First-principles data

According to BLYP, a LaNiGe(100) slab (P4/nmm) (4.2 Å film) (remark: doubtful: it includes the strain energy of another functional's geometry) has a surface energy σ of 0.79 J m-2.
According to HSE06, Ba on the Ti site in C15 TiCo2 (1 in 8) has a substitutional energy of 3.67 eV.